According to r2SCAN+rVV10, KAuI3 (P21/c) has a ∂Eg/∂p of -228 meV/GPa, a computed hydrostatic deformation potential of the gap (dE_g/dlnV) of 3.22 eV, a computed volume deformation potential of the minimum direct band gap of 3.02 eV and a bulk modulus (K) of 14.1 GPa. At the r2SCAN+rVV10 level, rhombohedral RhSiTe3 (R-3, No. 148) shows a ∂Eg/∂p of -288 meV/GPa, a computed hydrostatic deformation potential of the gap (dE_g/dlnV) of 7.38 eV, a computed volume deformation potential of the minimum direct band gap of 3.11 eV and a bulk modulus (K) of 25.7 GPa. According to r2SCAN, SrCuTeO5 (C2/c) has a ∂Eg/∂p of 36.6 meV/GPa, a computed hydrostatic deformation potential of the gap (dE_g/dlnV) of -3.58 eV, a computed volume deformation potential of the minimum direct band gap of -3.31 eV, a log-log slope of magnetic moment versus volume of -0.12 and a bulk modulus (K) of 97.8 GPa. According to r2SCAN+rVV10, triclinic C10H13O11Pr (P-1, No. 2) (remark: 4f levels left out) has a ∂Eg/∂p of -71.2 meV/GPa, a computed hydrostatic deformation potential of the gap (dE_g/dlnV) of 1.75 eV, a computed volume deformation potential of the minimum direct band gap of 1.74 eV and a bulk modulus (K) of 24.6 GPa. At the r2SCAN+rVV10 level, triclinic C7H8N2O4 (P-1, No. 2) shows a ∂Eg/∂p of -358 meV/GPa, a computed hydrostatic deformation potential of the gap (dE_g/dlnV) of 4.97 eV, a computed volume deformation potential of the minimum direct band gap of 4.97 eV and a bulk modulus (K) of 13.9 GPa. According to r2SCAN, orthorhombic IrSbS (Pca21, No. 29) has a ∂Eg/∂p of -11.7 meV/GPa, a computed hydrostatic deformation potential of the gap (dE_g/dlnV) of 1.79 eV, a computed volume deformation potential of the minimum direct band gap of 0.84 eV and a bulk modulus (K) of 153 GPa. At the r2SCAN level, monoclinic CrOSe (C2/m, No. 12) shows a ∂Eg/∂p of 5.7 meV/GPa, a computed hydrostatic deformation potential of the gap (dE_g/dlnV) of -0.60 eV, a computed volume deformation potential of the minimum direct band gap of 0.21 eV, a log-log slope of magnetic moment versus volume of 0.42 and a bulk modulus (K) of 106 GPa. At the r2SCAN level, RbNaHgF6 (P312) shows a ∂Eg/∂p of -19.1 meV/GPa, a computed hydrostatic deformation potential of the gap (dE_g/dlnV) of 0.40 eV, a computed volume deformation potential of the minimum direct band gap of -0.10 eV, a log-log slope of magnetic moment versus volume of 0.02 and a bulk modulus (K) of 21.1 GPa.